Simulation summary

Compound & Space group & System & Functional & Result \\
\hline
alpha-Cu$_3$V$_2$O$_8$ & - & 300 K & DFT-r2SCAN & median v$_g$ of heat-carrying phonons along the κ$_{max}$ direction 2.1 km s⁻¹; τ$_{median}$ of heat carriers along the axis of largest κ 3.8 ps \\
EuAl$_2$Se$_4$ & Cccm & 600 K & r2SCAN+rVV10 & median group velocity v$_g$ of the heat carriers in the most thermally resistive direction 1.5 km s⁻¹; median lifetime of phonons carrying heat along the worst-conducting direction 6.0 ps \\
KNaSi$_2$O$_5$ & P2$_1$/c & 300 K & DFT-r2SCAN & median v$_g$ of heat-carrying phonons along the κ$_{max}$ direction 2.4 km s⁻¹; τ$_{median}$ of heat carriers along the axis of largest κ 1.4 ps \\
SrNiTeO$_6$ & P312 & 300 K & r2SCAN+U & median v$_g$ of heat-carrying phonons along the κ$_{max}$ direction 2.4 km s⁻¹; τ$_{median}$ of heat carriers along the axis of largest κ 12 ps \\
IrBr$_3$ & C2/m & 600 K & r2SCAN+rVV10 & median v$_g$ of heat-carrying phonons along the κ$_{max}$ direction 1.6 km s⁻¹; τ$_{median}$ of heat carriers along the axis of largest κ 11 ps \\
calcium ferrite-type CaAl2O4 & Pnma & at 300 K & DFT-r2SCAN & median v$_g$ of heat-carrying phonons along the κ$_{max}$ direction 3.4 km s⁻¹; τ$_{median}$ of heat carriers along the axis of largest κ 2.9 ps \\
CaGeWO$_6$ & P$\bar{3}$1c & 300 K & DFT-r2SCAN & median group velocity v$_g$ of the heat carriers in the most thermally resistive direction 2.3 km s⁻¹; median lifetime of phonons carrying heat along the worst-conducting direction 12 ps \\
BaFe$_2$Se$_3$ & Pm & 300 K & r2SCAN+rVV10 & median group velocity v$_g$ of the heat carriers in the most thermally resistive direction 0.69 km s⁻¹; median lifetime of phonons carrying heat along the worst-conducting direction 2.2 ps \\
Sc$_4$SbN$_3$ & P6$_3$/mmc & 600 K & DFT-r2SCAN & median group velocity v$_g$ of the heat carriers in the most thermally resistive direction 4.2 km s⁻¹; median lifetime of phonons carrying heat along the worst-conducting direction 18 ps \\
EuBi$_2$O$_4$Br & P4/mmm & 300 K & DFT-r2SCAN & median group velocity v$_g$ of the heat carriers in the most thermally resistive direction 1.6 km s⁻¹; median lifetime of phonons carrying heat along the worst-conducting direction 56 ps \\
AuF2 & Cmce & at 300 K & r2SCAN+rVV10 & median v$_g$ of heat-carrying phonons along the κ$_{max}$ direction 1.7 km s⁻¹; τ$_{median}$ of heat carriers along the axis of largest κ 3.7 ps \\
InGaS$_3$ & Cmc2$_1$ & 600 K & r2SCAN+rVV10 & median v$_g$ of heat-carrying phonons along the κ$_{max}$ direction 2.0 km s⁻¹; τ$_{median}$ of heat carriers along the axis of largest κ 12 ps \\
CaBi$_2$O$_6$ & P$\bar{3}$1m & 600 K & DFT-r2SCAN & median group velocity v$_g$ of the heat carriers in the most thermally resistive direction 1.3 km s⁻¹; median lifetime of phonons carrying heat along the worst-conducting direction 5.6 ps \\
CsMnP & P4/nmm & at 300 K & r2SCAN+rVV10 & median group velocity v$_g$ of the heat carriers in the most thermally resistive direction 0.87 km s⁻¹; median lifetime of phonons carrying heat along the worst-conducting direction 20 ps \\
Ca$_6$Ni$_5$O$_{15}$ & P2$_1$ & 300 K & r2SCAN+U & median group velocity v$_g$ of the heat carriers in the most thermally resistive direction 2.3 km s⁻¹; median lifetime of phonons carrying heat along the worst-conducting direction 6.8 ps \\
HgGa$_4$As$_4$S & R3m & 600 K & DFT-r2SCAN & median group velocity v$_g$ of the heat carriers in the most thermally resistive direction 1.3 km s⁻¹; median lifetime of phonons carrying heat along the worst-conducting direction 6.9 ps \\